Computed values

## CaFe2Si2 (I4/mmm), (101) surface, ending in half a plane of Ca over Fe
r²SCAN results
E_surf: 1.7 J/m²

## Cd2GeSiP4 (I-4, No. 82), Cd-site vacancy, Wyckoff site 2c, atomic coordinates 0, 0.5, 0.25
DD-RSH-CAM results
remark: further charges may be stable
(2+/4+) charge transition level above the VBM: 0.12 eV
(2+/4+) charge transition level below the CBM: 1.97 eV
(-/2+) charge transition level above the VBM: 0.39 eV
(-/2+) charge transition level below the CBM: 1.70 eV
(2-/-) charge transition level above the VBM: 0.60 eV
(2-/-) charge transition level below the CBM: 1.49 eV

## NiIr2F9 (P321, No. 150)
r2SCAN+U results
net spin moment: 0.1 μB/atom

## rock-salt RbF, neutral F-site vacancy, q = 0, unpaired electrons: 1
r²SCAN results
remark: not checked against measurements
formation energy relative to ½ F2(g): 6.39 eV

## SnTe2S6 (C2/m, No. 12), (40-1)-oriented surface, S-terminated, with Te beneath, from the bulk band edges
r2SCAN+rVV10 results
E_vac − E_CBM: 4.9 eV

## NiMn0.75Rh0.25F6 (R-3), random alloy
HSE results
computed band gap: 2.2 eV

## rutile SnO2 (P42/mnm, No. 136), vacancy–vacancy defect pair (V_O–V_Sn)
r²SCAN results
remark: v_O–v_Sn can rearrange into a lower defect
(2-/-) charge transition level above the VBM: 1.07 eV

## SrLaMgTaO6 (Pc, No. 7), (010)-oriented surface, terminated by 2 O, with SrMgTaO beneath, from the bulk band edges
r²SCAN results
E_vac − E_CBM: 2.0 eV

## MnNbTe5 (P21/m, No. 11)
r2SCAN+rVV10 results
E_exf: 24.2 meV/Å^2
E_exfoliation: 74 meV per atom
Fermi-level DOS of the isolated layer: 0.26 per eV per atom
single-layer band overlap: 0.38 eV
monolayer work function: 4.46 eV

## Ti2OF5 (I4/mmm, No. 139)
r²SCAN results
μ_0M: 0.10 T
spin polarisation at the Fermi level: 100 %

## Fe5Al6 (Immm, No. 71), (001)-oriented surface, Fe-terminated, with 2 Al beneath
r²SCAN results
E_surf: 1.9 J/m²

## Sr3Ge2N2 (P21/m, No. 11), (001)-oriented surface, terminated by Sr (out of SrGe), with N, Ge (out of SrGe) and Sr beneath
r²SCAN results
direction-averaged surface stress (tensile positive): 0.8 N/m

## trigonal V6C5, dilute Bi impurity
r²SCAN results
remark: it replaces V; with a chemical potential of -1.21 eV for the replaced atom
solution energy E_sol (elemental solute reference): 7.48 eV

## Tl2Fe3S4 (Ibam), (110) surface, ending in Fe over 2 S, Tl and Fe
r²SCAN results
work function Φ: 4.7 eV

## AgBiF4 (P4/mmm, No. 123), (100)-oriented surface, terminated by a half layer of AgF2, with BiF2 beneath, from the bulk band edges
r²SCAN results
ionisation energy: 6.5 eV

## BiZnO3 (R3, No. 146)
r2SCAN with HSE06 band edges results
n-type pinning energy below the conduction band minimum: 1.32 eV

## Ca3GeN (Pm-3m, No. 221), (210)-oriented surface, Ca2N-terminated, with CaGe beneath
r²SCAN results
work function Φ: 2.7 eV

## Zr3Ti2Ga3 (P63/mcm), dilute Si solute
r²SCAN results
remark: it replaces Ga
solution energy referenced to the solute chemical potential at saturation: 0.02 eV
volume change ΔV: -3.1 Å³ per solute atom

## beta-Ga2O3 (C2/m), Sn on Ga's site next to interstitial O
HSE results
remark: Sn_Ga–O_i(+1) is lower with its parts further apart
(+/2+) charge transition level above the VBM: 1.08 eV
(+/2+) charge transition level below the CBM: 3.10 eV
(-/+) charge transition level above the VBM: 2.64 eV
(-/+) charge transition level below the CBM: 1.55 eV

## C10H8Dy2N4O14S (C2/c, No. 15), F substituting for O, 8f position, fractional coordinates 0.24, 0.4, 0.68, with the compound's decomposition products as reservoirs
r2SCAN+rVV10 with HSE06 band edges results
remark: further charges may be stable
formation energy with the Fermi level at midgap: 1.01 eV

## Co2Mn3O8 (Pmn21), (100) surface, ending in Mn (out of MnO) over O (out of MnO) and O
r2SCAN+U results
empty surface state depth below E_C: 0.49 eV
direction-averaged surface stress (tensile positive): 0.1 N/m

## Bi2Se3 (P21/m, No. 11), (101)-oriented surface, Bi2Se3-terminated, with Bi2Se3 beneath, from the bulk band edges
HSE results
E_vac − E_CBM: 4.1 eV

## Ti5Al2C3 MAX phase, (10-11)-oriented surface, Ti-terminated, with Ti and C beneath
r²SCAN results
work function Φ: 3.8 eV

## PrOBr (P4/nmm, No. 129), S substituting for Br
HSE results
remark: 4f levels left out
(2+/3+) charge transition level above the VBM: 0.27 eV
(2+/3+) charge transition level below the CBM: 5.26 eV
(+/2+) charge transition level above the VBM: 0.75 eV
(+/2+) charge transition level below the CBM: 4.77 eV
(0/+) charge transition level above the VBM: 1.67 eV
(0/+) charge transition level below the CBM: 3.86 eV